Computed values

Task: estimate the PBEsol result for the (11-20) surface of Mg2CdZn2S5 (R3m) (5.9 Å film).
Answer: surface energy 0.5 J/m^2

Task: estimate the LDA result for the (1 0 0) titanium dioxide-II surface (Pbcn) (6.8-Å-thick slab).
Answer: surface energy 1.6 J/m^2
When TiO2 (rutile, P42/mnm) is measured, the mean surface energy is 2.2 J/m² (anhydrous surface).

Q: What does WC give for the (1 0 0) Al₅Co₂ surface (C2/m) (4.2-Å-thick slab) (remark: doubtful: it includes the strain energy of another functional's geometry)?
A: The surface energy is 2.0 J/m^2.

Q: What does PBE give for the (111) surface of L12 HfAl3 (Pm-3m) (21.1 Å film) (remark: doubtful: it includes the strain energy of another functional's geometry)?
A: The surface energy is 0.9 J/m^2.

Task: estimate the MACE-MPA-0 (machine-learned potential) result for the (101̄0) surface of zinc oxide (ZnO) (5.6-Å-thick slab).
Answer: surface energy 0.8 J/m^2

Task: estimate the WC result for the (0 0 1) orthorhombic palladium monosilicide surface (15.4-Å-thick slab).
Answer: surface energy 1.9 J/m^2

Task: estimate the revPBE result for the (1 0 0) AuGe₂Zn surface (Pmn2₁) (4.0-Å-thick slab) (remark: doubtful: it includes the strain energy of another functional's geometry).
Answer: surface energy 0.4 J/m^2

Q: What does MACE-MPA-0+D3(BJ) (machine-learned potential) give for the (101̄0) surface of gallium nitride (GaN) (13.8-Å-thick slab)?
A: The surface energy is 1.9 J/m^2.

Task: estimate the PBEsol result for the (1 1 0) CoRuTa₂ surface (P4/mmm) (8.5-Å-thick slab).
Answer: surface energy 2.4 J/m^2

Q: What does PBE give for the (11-20) surface of KSn2AsBr2 (P-6m2) (4.2 Å film) (remark: doubtful: it includes the strain energy of another functional's geometry)?
A: The surface energy is 0.1 J/m^2.

Q: What does MACE-MPA-0 (machine-learned potential) give for the (101̄0) InNiTh surface (P6̄2m) (12.5-Å-thick slab)?
A: The surface energy is 1.2 J/m^2.

Q: What does LDA give for the (1 1 0) B2 CoFe surface (12.1-Å-thick slab) (remark: doubtful: it includes the strain energy of another functional's geometry)?
A: The surface energy is 2.8 J/m^2.